Calculated properties

formula; system; theory; Voronoi spin population of the atom [electrons]
c-silicon; defect pair of a substitutional gold atom and a substitutional nitrogen atom, charge +1, spin 1/2, about C1 symmetry, nucleus: Si with 3 Si at 2.33 to 2.36 Å and 1 Au at 2.42 Å, with the most spin; DD-PBE0 on HSE06 geometries; 0.181